r²SCAN+rVV10 gives mitrofanovite Pt3Te4 (R-3m, #166) (+2% isotropic strain within the (0001) plane) a near-Fermi-level density of states (DOS, window half-width ≈ 0.2 eV) of 0.318 states/eV per atom, a strain-induced change in total energy of 10.46 meV atom⁻¹ and a ⟨σ∥⟩ (tension positive) of 3.544 GPa.
rev-vdW-DF2 predicts that rhombohedral NbZrCN (R3m, #160) has a near-Fermi-level density of states (DOS, window half-width ≈ 0.2 eV) of 0.335 states/eV per atom and a mean carrier speed at the Fermi energy of 6.591 10⁵ m/s.